When TaPd4Zn5 (P4/mmm) is calculated with r²SCAN, the interband imaginary permittivity ε″ at 0.5 eV is 74, the interband imaginary permittivity ε″ at 0.75 eV is 60, the interband imaginary permittivity ε″ at 1 eV is 41, the interband imaginary permittivity ε″ at 1.25 eV is 30, the interband imaginary permittivity ε″ at 1.5 eV is 22 and the interband imaginary permittivity ε″ at 2 eV is 15. We ran r²SCAN on Zr2Mn3Ni (R-3m) and found that its unscreened Drude plasma frequency ħω_p is 3.27 eV, its lowest principal unscreened plasma frequency is 3.12 eV, its lowest bulk plasmon energy is 16.34 eV, its solar absorptance of an opaque sample is 42 %, its daylight transmittance of a 10 nm film is 20 % and its bandwidth of hyperbolic dispersion is 0.00 eV. When CsPuSnSe3 (P2_1/m) is calculated with r²SCAN+rVV10 shifted to the HSE06 gap, the long-wavelength index of refraction is 2.50, the electronic contribution to the dielectric constant is 6.26, the n(589 nm) is 2.76, the static electronic birefringence is 0.417, the birefringence at 589 nm is 0.726 and the photon energy hν at the 1 per micron onset of direct absorption is 1.81 eV. When CaAg2CuF6 (P2_1/c) is calculated with r²SCAN, the hydrostatic pressure coefficient of the energy gap is -46.6 meV/GPa, the theoretical slope of Eg versus the natural logarithm of volume is 3.30 eV, the theoretical V(∂Eg^dir/∂V) is 3.17 eV, the log-log slope of magnetic moment versus volume is 0.09 and the bulk modulus is 70.7 GPa.